According to DFT-HSE06, the (10-10) Zn2TeSe surface (P3m1) (ZnSe-terminated, with ZnTe beneath, from the bulk band edges) has a valence band maximum below the vacuum level of 5.58 eV.
According to DFT-r2SCAN, the (101) BaNi2Ge2 surface (I4/mmm) (terminated by a half-occupied layer of Ba, with Ni beneath) has an E_vac − EF of 2.53 eV.
According to DD-RSH-CAM, F vacancy in CaZnF4 (I41/a) has a (+/-) defect level above the top of the valence band of 9.15 eV and a (+/-) defect level below the bottom of the conduction band of 2.72 eV.
According to DFT-HSE06, Mg on Al's site next to Mg on Al's site in wurtzite AlN (P63mc) (remark: shallow levels aren't counted) has a highest thermodynamically stable charge state of 1 e and a lowest stable net charge of -2 e.
According to r2SCAN with HSE06 band edges, Al on Ge's site in Ag2GeS3 (Cmc21) has a (+/0) defect level above the top of the valence band of 0.06 eV, a (+/0) defect level below the bottom of the conduction band of 1.58 eV, a (0/-) defect level above the top of the valence band of 0.12 eV and a (0/-) defect level below the bottom of the conduction band of 1.52 eV.
According to r2SCAN+rVV10 with HSE06 band edges, V_Ag in Ag2In2Te3S (C2) (in the growth that favours it most) has a formation energy with the Fermi level at midgap of 0.28 eV.
According to DFT-r2SCAN, the (010) orthorhombic WB surface (B-terminated, with W beneath) has a surface energy per unit area of 2.61 J m-2.
At the DFT-HSE06 level, interstitial O in Te2SO7 (Pmn21) (remark: The perfect crystal gains by a distortion that a defect or a carrier set off in another calculation, so it is probably unstable at 0 K, and these numbers are for the undistorted form) shows a (2+/+) defect level above the top of the valence band of 0.70 eV, a (2+/+) defect level below the bottom of the conduction band of 3.75 eV, a (+/0) defect level above the top of the valence band of 1.10 eV, a (+/0) defect level below the bottom of the conduction band of 3.35 eV, a (0/2-) defect level above the top of the valence band of 1.70 eV and a (0/2-) defect level below the bottom of the conduction band of 2.75 eV.
At the r2SCAN with HSE06 band edges level, Tb_Mg in β-MgSO4 (in the growth that favours it most) shows a defect formation energy at the valence band maximum (q = +1) of -2.39 eV, a defect formation energy at the valence band maximum (q = 0) of 3.51 eV and a defect formation energy at the valence band maximum (q = -1) of 7.77 eV.
According to r2SCAN+rVV10, the (11-20) Rb6HgSe4 surface (P63mc) (Rb-terminated, with RbSe beneath) has a direction-averaged surface stress (tensile positive) of 0.1 N/m.
At the DFT-r2SCAN level, the (013) surface of Ta3Mo5 (Immm) (ending in Ta over Ta and Mo and, on the other side, ending in Ta over Mo) shows an averaged surface energy E_surf of 3.53 J m-2 and a mean surface stress (fxx + fyy)/2 (tension positive) of 2.3 N/m.
According to DFT-HSE06, the (13-3) MgZn2O3 surface (Cc) (MgZn2O3-terminated, with MgZn2O3 beneath, from the bulk band edges) has a valence band maximum below the vacuum level of 6.79 eV.
At the DFT-r2SCAN level, V_Bi (q = 0) in anti-ThCr2Si2-type La2BiO2 (Bi-rich) shows a formation enthalpy of 1.02 eV.
According to DFT-r2SCAN, the (010) surface of Zr3(AsO4)4(O2)2 (P-1) (ending in O over O and O) has a surface energy per unit area of 0.53 J m-2.
According to r2SCAN+rVV10, the (10-1) Cu2ZnGeTe3S surface (Cm) (Te2S-terminated, with Te beneath) has an E_vac − EF of 5.68 eV.
At the DFT-r2SCAN level, the (201) Ca2GeB2O7 surface (P-421m) (O-terminated, with O, O and B beneath) shows a surface energy per unit area of 0.72 J m-2.
At the DFT-HSE06 level, the (11-20) MgZnS2 surface (P3m1) (MgZnS2-terminated, with MgZnS2 beneath, from the bulk band edges) shows a valence band maximum below the vacuum level of 6.87 eV.
According to r2SCAN+rVV10 with HSE06 band edges, Sm_Cs in CsSmSiS4 (P212121) has a 0–0 transition energy for hole capture starting from charge state +1 of 2.42 eV, a Franck–Condon relaxation energy on hole trapping by the +1 charge state of 0.72 eV, an average vibrational quantum for hole capture by a center of charge +1 of 27 meV, a classical hole capture barrier from the configuration coordinate diagram (initial charge +1) of 1.01 eV, an emission maximum assuming radiative hole capture by a center of charge +1 of 1.70 eV and a PL FWHM (300 K, hole capture, initial charge +1) of 0.47 eV.
According to DFT-r2SCAN, a single indium impurity atom in hexagonal WC (P-6m2) (remark: it replaces W; with a chemical potential of -0.35 eV for the replaced atom) has an E_sol relative to the pure solute element of 5.48 eV.
At the r2SCAN+rVV10 with HSE06 band edges level, Zn_Sn in kesterite Ag2ZnSnTe4 (remark: further charges may be stable) shows a (0/-) defect level above the top of the valence band of 0.03 eV, a (0/-) defect level below the bottom of the conduction band of 0.85 eV, a (-/2-) defect level above the top of the valence band of 0.29 eV and a (-/2-) defect level below the bottom of the conduction band of 0.59 eV.
At the r2SCAN+rVV10 level, Y4C2Te (R-3m) shows a magnetisation μ0M of 0.018 T and a spin polarisation at the Fermi level of 9 %.
According to DFT-HSE06, N_Zn in Zn4P6N12S (I-43m) has a (2+/+) defect level above the top of the valence band of 1.47 eV, a (2+/+) defect level below the bottom of the conduction band of 4.35 eV, a (+/0) defect level above the top of the valence band of 1.80 eV and a (+/0) defect level below the bottom of the conduction band of 4.03 eV.
At the DFT-r2SCAN level, the (110) Ba6Fe8S15 surface (I4/m) (Ba2S-terminated, with S beneath, from the bulk band edges) shows a valence band maximum below the vacuum level of 2.69 eV.
At the DFT-r2SCAN level, the (010) surface of Sr2V2O7 (C2/m) (ending in Sr over 2 O, from the bulk band edges) shows a valence band maximum below the vacuum level of 5.46 eV.